DFT results

At the ωB97M-V/SMD//B3LYP-D4 with no outer waters level, the [Zn(C3H4N2)3(H2O)3]2+ cation in aqueous media (octahedral, singlet, ligand bound by 3 ring N, protonated at ring N ×3; ligand, in any protonation state: imidazole) shows a Wiberg bond order from Zn to the ligand's ring N of 0.15 and a Wiberg bond order from Zn to water of 0.08.